First-principles data

N2H4 adsorbed on Ru(0001) precovered with 1 ML H in fcc hollows (molecularly adsorbed at 0.99 per nm²) was studied in vdW-DF2, where its shortest bond from adsorbate N to surface Ru equals 2.53 Å.